Calculated properties

[DFT-r2SCAN] AgGeF3 (P21/c): volumetric mass density = 4.60 g/cm³, energy above the convex hull of competing phases = 32 meV per atom, cohesive energy of the solid = 3.79 eV per atom
[r2SCAN+U+rVV10] Fe5 I8 Te2 (Cm, #8): volume per atom = 33 Å^3/atom